Calculated properties

At the PBEsol level, Sc2Hf2O7 (Fd-3m) shows a vL (polycrystal) of 6.425 km s⁻¹, a speed of sound (shear waves, polycrystal) of 3.505 km s⁻¹ and an elastic Debye temperature θD of 511.2 K.
At the r2SCAN level, Li2Hg2PSb (R3m) (-0.5% [1-100] uniaxial strain) shows an average DOS within approximately ±0.2 eV of the Fermi level of 0.064 states/eV per atom, an energy relative to the unstrained structure of 0.099 meV per atom and an applied uniaxial stress (σ > 0 for tension) of -0.287 GPa.
At the r2SCAN level, K4IClBr2 (I-4) shows an ε(0) of 3.4.
According to PET-OMat-S (machine-learned potential), Al4P3As (I-42m) has a C44 of 57.89 GPa, an isotropic Poisson ratio (VRH) of 0.259, a calculated Vickers hardness (empirical relation) of 6.806 GPa, a vL (polycrystal) of 7.218 km s⁻¹, a speed of sound (shear waves, polycrystal) of 4.114 km s⁻¹ and an elastic Debye temperature θD of 489.6 K.